First-principles data

DFT (r2SCAN) gives YPd$_{2}$B [P6$_{2}$22] a density of 8.02 g cm⁻³, a formation energy with respect to competing phases of 64 meV per atom, a cohesive energy per atom of 5.38 eV atom⁻¹ and an electronic DOS g(E$_{F}$) of 0.21 per eV per atom.
hybrid DFT (HSE06) gives Ca$_{4}$AsCl$_{5}$ [Cmmm] a calculated lowest direct bandgap of 2.84 eV.
DFT (r2SCAN) gives Rb$_{3}$Mg$_{2}$H$_{7}$ [I4/mmm] a first-stage gravimetric H$_{2}$ release capacity of 0.32 %.
hybrid DFT (HSE06) predicts that Rb$_{2}$AgVCl$_{6}$ [P-3m1] has a calculated VBM–CBM gap of 2.78 eV.
DFT (r2SCAN) gives CrVS3 [P-1] a magnetization M of 0.40 μ_B/atom.
DFT (r2SCAN) predicts that SrAlIO6 [P-31c] has a bulk modulus of 108 GPa.
the RPA on formation and cohesion (on r2SCAN's orbitals) gives C15b Laves phase MgCu$_{4}$Sn a RPA atomization energy per atom of 3.12 eV atom⁻¹.
DFT (r2SCAN) predicts that CeCoSi$_{3}$ [I4mm] has a shear elastic modulus of 77.1 GPa and an elastic modulus of 190 GPa.
DFT (r2SCAN) gives AgRhS$_{2}$ [R3m] a magnetization M of 0.00 μ_B/atom.
DFT (r2SCAN) predicts that the epsilon-FeSi(201) surface [P2$_{1}$3] has a surface energy per unit area of 2.13 J/m2.
hybrid DFT (HSE06) predicts that Ca$_{2}$TeO$_{5}$ [C2/c] has a calculated VBM–CBM gap of 4.24 eV.
DFT (r2SCAN) predicts that α-Ga$_{2}$O$_{3}$ [R-3c] has a density of 6.46 g cm⁻³, a formation energy with respect to competing phases of 18 meV per atom and a cohesive energy per atom of 4.91 eV atom⁻¹. When it is measured, the density is 6.44 g/cm³ (corundum, calculated from unit cell). When Ga2O3 (C2/m) is measured, the cohesive energy is 4.94 eV per atom (heats of formation).